mercury bismuth antimonide Hg$_3$Bi$_4$Sb$_2$ in P$\bar{1}$, (0 1 1) facet by r²SCAN+rVV10 => work function 4.22 eV
LaScAu intermetallic in P4/nmm, (1 1 3) facet by r²SCAN+rVV10 => work function 3.20 eV